Si(100)-(2×1):H (one H on each dimer atom) with 1.7 H per nm² replaced by I, simulation cell with a 1.18 nm² cross-section parallel to the surface by r2SCAN+rVV10 (remark: this method missed its lab check on level shifts) -> E_vac(modified) − E_vac(unmodified), each relative to the potential deep in the slab 0.35 eV
initially clean a-HfO2 with substitutional S_O at an areal density of 2.5 nm⁻², simulation cell with a 1.20 nm² cross-section parallel to the surface by r2SCAN+rVV10 (remark: a rebuilt layer, which a real surface needn't reach; one patch of a glass that a learned potential made) -> E_vac(modified) − E_vac(unmodified), each relative to the potential deep in the slab 0.35 eV
HCl-treated Al2O3(0001) (alpha phase, bare before treatment, 5.1 molecules adsorbed per nm²), simulation cell with a 1.37 nm² cross-section parallel to the surface by rev-vdW-DF2//r2SCAN+rVV10 -> E_vac(modified) − E_vac(unmodified), each relative to the potential deep in the slab 2.37 eV
rearranged amorphous SiO2 surface with free OH at an adsorbed HF coverage of 4.1 nm⁻², simulation cell with a 1.45 nm² cross-section parallel to the surface by rev-vdW-DF2//r2SCAN+rVV10 (remark: a rebuilt layer, which a real surface needn't reach; one patch of a glass that a learned potential made) -> E_vac(modified) − E_vac(unmodified), each relative to the potential deep in the slab 0.14 eV
rearranged form of bare β-Si3N4(0001), after replacing 2 N by 3 O at 2.0 places per nm², simulation cell with a 1.50 nm² cross-section parallel to the surface by r2SCAN+rVV10 (remark: a rebuilt layer, which a real surface needn't reach) -> E_vac(modified) − E_vac(unmodified), each relative to the potential deep in the slab 0.31 eV
hydroxylated rutile SnO2(110), with 4.7 terminal OH and 4.7 bridging OH per nm², after adsorbing 1.6 HF per nm², simulation cell with a 1.29 nm² cross-section parallel to the surface by HSE06//r2SCAN+rVV10 (remark: sensitive to the slab's thickness) -> E_vac(modified) − E_vac(unmodified), each relative to the potential deep in the slab -0.07 eV
initially clean anatase TiO2(101) after substitution of 3.4 O atoms per nm², each by 2 Cl, simulation cell with a 1.16 nm² cross-section parallel to the surface by HSE06//r2SCAN+rVV10 -> E_vac(modified) − E_vac(unmodified), each relative to the potential deep in the slab 1.33 eV
initially bare Si0.5Ge0.5(100), with buckled dimers (p(2×2)), after adsorbing 6.5 HF per nm², 1.23 nm² cell by RPBE//r2SCAN+rVV10 (remark: a rebuilt layer, which a real surface needn't reach; one random arrangement of the alloy; r2SCAN+rVV10 missed its lab check on level shifts) -> E_vac(modified) − E_vac(unmodified), each relative to the potential deep in the slab 0.62 eV
H/β-Ga2O3(010) (reconstructed, no other adsorbates, H coverage 2.9 nm⁻²), simulation cell with a 1.37 nm² cross-section parallel to the surface by rev-vdW-DF2//r2SCAN+rVV10 (remark: a rebuilt layer, which a real surface needn't reach) -> E_vac(modified) − E_vac(unmodified), each relative to the potential deep in the slab -0.85 eV
AlN(10-10) slab with 4.3 HBr per nm² adsorbed on its originally bare surface, simulation cell with a 0.93 nm² cross-section parallel to the surface by RPBE//r2SCAN+rVV10 -> E_vac(modified) − E_vac(unmodified), each relative to the potential deep in the slab 1.53 eV
initially bare monoclinic ZrO2 (-111) surface after exchanging 10.5 O nm⁻² for 2 F apiece, simulation cell with a 1.33 nm² cross-section parallel to the surface by RPBE//r2SCAN+rVV10 (remark: a rebuilt layer, which a real surface needn't reach) -> E_vac(modified) − E_vac(unmodified), each relative to the potential deep in the slab 1.93 eV
reconstruction of the F-bearing fluorinated (10-10) face of hexagonal wurtzite ZnO, with 0.7 O removed per nm² and 2 F put in place of each, simulation cell with a 1.34 nm² cross-section parallel to the surface by r2SCAN+rVV10 (remark: a rebuilt layer, which a real surface needn't reach) -> E_vac(modified) − E_vac(unmodified), each relative to the potential deep in the slab -0.17 eV
hydroxylated bixbyite Y2O3 (111) slab, 3.1 bridging OH per nm², 1.0 OH per nm² replaced by Cl, simulation cell with a 1.94 nm² cross-section parallel to the surface by HSE06//r2SCAN+rVV10 -> E_vac(modified) − E_vac(unmodified), each relative to the potential deep in the slab 0.70 eV
hydroxylated bixbyite In2O3 (111) slab, 3.4 bridging OH per nm², 0.6 OH per nm² replaced by Cl, simulation cell with a 1.78 nm² cross-section parallel to the surface by rev-vdW-DF2//r2SCAN+rVV10 -> E_vac(modified) − E_vac(unmodified), each relative to the potential deep in the slab 0.34 eV
one-layer-thick MoS2 with 11.5 × 10¹⁴ S atoms/cm² each replaced by 2 O, simulation cell with a 1.40 nm² cross-section parallel to the surface by HSE06//r2SCAN+rVV10 (remark: a rebuilt layer, which a real surface needn't reach) -> E_vac(modified) − E_vac(unmodified), each relative to the potential deep in the slab 0.65 eV
initially clean amorphous InGaZnO4 after adsorption of 0.9 HF/nm², simulation cell with a 1.16 nm² cross-section parallel to the surface by rev-vdW-DF2//r2SCAN+rVV10 (remark: one patch of a glass that a learned potential made) -> E_vac(modified) − E_vac(unmodified), each relative to the potential deep in the slab -0.53 eV
initially bare MgO(100), after replacing 0.7 O per nm² by 2 Cl each, 1.41 nm² cell by rev-vdW-DF2//r2SCAN+rVV10 -> E_vac(modified) − E_vac(unmodified), each relative to the potential deep in the slab 1.03 eV
clean p(2×2)-reconstructed Ge(100) surface with asymmetric (buckled) dimers after uptake of 3.1 Br atoms/nm², simulation cell with a 1.28 nm² cross-section parallel to the surface by rev-vdW-DF2//r2SCAN+rVV10 (remark: r2SCAN+rVV10 missed its lab check on level shifts) -> E_vac(modified) − E_vac(unmodified), each relative to the potential deep in the slab 0.75 eV